Calculated properties

monoclinic PbNb2O6 (C2/m, no. 12) was studied in SevenNet-l3i5 (machine-learned potential), where its heat of formation equals -2.29 eV per atom. Within hybrid DFT (HSE06), cubic ZrTaZn4 (F-43m, no. 216) is found to have a heat of formation of -0.15 eV per atom. tetragonal ScTiAu4Al2 (P4/mmm, no. 123) was studied in DFT (PBEsol), where its heat of formation equals -0.62 eV per atom. Within hybrid DFT (HSE06), monoclinic In2Ga3As4P (Cm, no. 8) is found to have a heat of formation of -0.41 eV per atom. Within hybrid DFT (HSE06), Sc2TeSe (P63/mmc) (remark: doubtful: it includes the strain energy of another functional's geometry) is found to have a heat of formation of -1.59 eV per atom. orthorhombic ZnBe4S2Se3 (Imm2, no. 44) was studied in DFT (PBEsol), where its heat of formation equals -0.86 eV per atom. Within DFT-LDA, trigonal Co2Al3 (P-3m1, no. 164) is found to have a heat of formation of -0.49 eV per atom. Within DFT (r2SCAN), trigonal MgLaCu2Ge2 (P-3m1, no. 164) is found to have a heat of formation of -0.53 eV per atom. tetragonal BaPbCl4 (P4/mmm, no. 123) was studied in DFT (r2SCAN), where its heat of formation equals -2.16 eV per atom. monoclinic Y3Bi5O4 (C2, no. 5) was studied in hybrid DFT (HSE06), where its heat of formation equals -1.52 eV per atom. rhombohedral In3S2 (R-3m, no. 166) was studied in DFT (PBEsol), where its heat of formation equals -0.40 eV per atom. Within hybrid DFT (HSE06), orthorhombic HfZr2O (Cmmm, no. 65) is found to have a heat of formation of -1.43 eV per atom. Within mBEEF, hexagonal YNiBi (P63/mmc, no. 194) is found to have a heat of formation of -0.66 eV per atom. tetragonal SrZnIn2Sn (I4mm, no. 107) was studied in DFT-LDA, where its heat of formation equals -0.37 eV per atom. GeSi4C4Sn (I-4) was studied in vdW-DF2, where its heat of formation equals 0.21 eV per atom. tetragonal TiNbZn2 (P4/mmm, no. 123) was studied in r²SCAN+D3(BJ), where its heat of formation equals -0.21 eV per atom.